C14H14Cl2N2O4Pt (C2/c, monoclinic), at 1.5 GPa by DD-r2SCANH -> calculated band gap 4.77 eV
Pb2ZrO2Se2 (I4/mmm), +3% uniaxial strain along [110] by optB88-vdW -> harmonic mean of the directional hole effective masses 0.278 m_0
AlAs8In7 (Pmmm, orthorhombic) by OFR2 (remark: doubtful: the cells may differ in a second way, such as a distortion that only some of them made, so their differences needn't come from the stated change) -> D(E) averaged from about 0.4 eV below to about 0.4 eV above EF 0.443 states/eV per atom
Mg2PbS4Sn (P2/m, monoclinic) by TPSS (remark: doubtful: it includes the strain energy of another functional's geometry) -> E_form -0.98 eV/atom
Ag3Cl6Rb (Cmmm, orthorhombic) by PET-MAD-S 1.6 (machine-learned potential) -> E_form -0.92 eV/atom
FeNaO6Sb2 (R3, rhombohedral), on the lattice of NaFeBi2O6 by PBEsol+DMFT -> calculated band gap 2.68 eV
diniobium nitride (Nb2N) (I4_1/amd, tetragonal) by MS-PBEl -> E_form -0.80 eV/atom; vs observed: Nb2N (Co2N type): formation enthalpy -59.4 kcal/mol (298 K)
Pd2Ge (I4/mmm) by r2SCAN-L -> V/N 16.8 Å3/atom